Computed values

When Nd7Mo7O30 (R-3, no. 148) (temperature: 300) is calculated with Boltzmann equation in r²SCAN+U (remark: without scattering by spins), the average κ_lat (r2SCAN+U, 300 K) is 1.80 W/(m·K), the r2SCAN+U BTE phonon thermal conductivity κ_ph in the direction of poorest heat conduction at 300 K is 1.79 W/(m·K) and the r2SCAN+U Boltzmann-transport phonon thermal conductivity anisotropy factor (highest/lowest direction) at T = 300 K is 1.03.
We ran Boltzmann equation in r²SCAN+U on NiPtRh2O6 (R3) (temperature: 300) (remark: without scattering by spins) and found that its average κ_lat (r2SCAN+U, 300 K) is 36.6 W/(m·K), its r2SCAN+U BTE phonon thermal conductivity κ_ph in the direction of poorest heat conduction at 300 K is 35.22 W/(m·K) and its r2SCAN+U Boltzmann-transport phonon thermal conductivity anisotropy factor (highest/lowest direction) at T = 300 K is 1.06.
We ran Boltzmann equation in r²SCAN+U on CuO (P42/m, no. 84) (temperature: 300) (remark: without scattering by spins) and found that its average κ_lat (r2SCAN+U, 300 K) is 24.5 W/(m·K), its r2SCAN+U BTE phonon thermal conductivity κ_ph in the direction of poorest heat conduction at 300 K is 23.38 W/(m·K) and its r2SCAN+U Boltzmann-transport phonon thermal conductivity anisotropy factor (highest/lowest direction) at T = 300 K is 1.07. In experiments on CuO (C2/c), the thermal conductivity is 13.5 W/(m K) (298 K).
We ran Boltzmann equation in r²SCAN+U on NiGe(BO3)2 (R-3, no. 148) (temperature: 300) (remark: without scattering by spins) and found that its average κ_lat (r2SCAN+U, 300 K) is 21.4 W/(m·K), its r2SCAN+U BTE phonon thermal conductivity κ_ph in the direction of poorest heat conduction at 300 K is 17.15 W/(m·K) and its r2SCAN+U Boltzmann-transport phonon thermal conductivity anisotropy factor (highest/lowest direction) at T = 300 K is 1.38.